DFT results

tetragonal Pd₁₂VTi₃ (P4/mmm) by r²SCAN → net magnetization 0.1 Bohr magnetons per atom
monoclinic C₈H₆Br₂CuN₂ (C2/m) by r2SCAN+rVV10 → net magnetization 0.0 Bohr magnetons per atom
monoclinic CrFe₄LaSr₄O₁₅ (Cm) by r2SCAN+U → net magnetization 0.0 Bohr magnetons per atom
Tl2CrV2Se6 (C2/m) by r²SCAN → net magnetization 0.6 Bohr magnetons per atom
9R-barium rhodate by r²SCAN → net magnetization 0.2 Bohr magnetons per atom
monoclinic PuSr₂NaO₆ (P2₁/c) by r2SCAN+U → net magnetization 0.1 Bohr magnetons per atom
orthorhombic CrPoCl (Pmmn) by r2SCAN+rVV10 → net magnetization 0.0 Bohr magnetons per atom
orthorhombic Ga₂Pt₅Ni (Pbam) by r²SCAN → net magnetization 0.2 Bohr magnetons per atom
CsInNpF6 (P312) by r2SCAN+U → net magnetization 0.3 Bohr magnetons per atom
Ra2MnMoO6 (Fm-3m) by r2SCAN+U → net magnetization 0.0 Bohr magnetons per atom
tetragonal Al₄FeLa₂Ge₂ (I4/mmm) by r²SCAN → net magnetization 0.1 Bohr magnetons per atom
orthorhombic PuNpTe₆ (Amm2) by r2SCAN+rVV10 → net magnetization 1.1 Bohr magnetons per atom
AlAmO3 (I4/mcm) by r²SCAN → net magnetization 1.2 Bohr magnetons per atom
rhombohedral NbEu₆O₁₂ (R-3) by r²SCAN → net magnetization 1.8 Bohr magnetons per atom
tetragonal MnGeOSe (P4/nmm) by r2SCAN+rVV10 → net magnetization 0.0 Bohr magnetons per atom
trigonal ScCoKF₆ (P312) by r2SCAN+U → net magnetization 0.3 Bohr magnetons per atom
Ti5Mn4Sn (P4/mmm) by r²SCAN → net magnetization 0.0 Bohr magnetons per atom
rhombohedral Np₃MnLi₃Se₈ (R-3m) by r²SCAN → net magnetization 1.0 Bohr magnetons per atom
AgCuNi2F8 (Cmmm) by r2SCAN+U → net magnetization 0.2 Bohr magnetons per atom
Cu2NiSe4 (P-1) by r²SCAN → net magnetization 0.1 Bohr magnetons per atom
hexagonal NiBa (P6₃/mmc) by r2SCAN+rVV10 → net magnetization 0.0 Bohr magnetons per atom
FeNi6Rh2 (C2/m) by r²SCAN → net magnetization 1.0 Bohr magnetons per atom
Ti6PdAu (Pm-3) by r²SCAN → net magnetization 0.0 Bohr magnetons per atom
monoclinic ZnNi₄V (C2/m) by r²SCAN → net magnetization 0.0 Bohr magnetons per atom
tetragonal Zn₈Co₄Ca (I4/mmm) by r²SCAN → net magnetization 0.4 Bohr magnetons per atom
monoclinic ZnIr₆Co (C2/m) by r²SCAN → net magnetization 0.0 Bohr magnetons per atom
rhombohedral GdGePO (R-3m) by r2SCAN+rVV10 → net magnetization 0.0 Bohr magnetons per atom
V5WAl2 (P-4m2) by r²SCAN → net magnetization 0.0 Bohr magnetons per atom
Yb2(C3H2O6)3·6H2O (R32) by r2SCAN+rVV10 → net magnetization 0.0 Bohr magnetons per atom
MnCuAu2 (P4/mmm) by r²SCAN → net magnetization 1.1 Bohr magnetons per atom
trigonal NpNaRbF₆ (P-31c) by r2SCAN+U → net magnetization 0.3 Bohr magnetons per atom
orthorhombic Rh₂CoTe₂ (Ibam) by r²SCAN → net magnetization 0.0 Bohr magnetons per atom